{"compound": "orthorhombic NH4Al(CO3)(OH)2", "space_group": "Pnma, no. 62", "method": "HSE06", "calculated bandgap [eV]": 7.4}
{"compound": "monoclinic LiRuF4", "space_group": "P21/c, no. 14", "method": "r2SCAN", "atomic volume [Å^3/atom]": 11}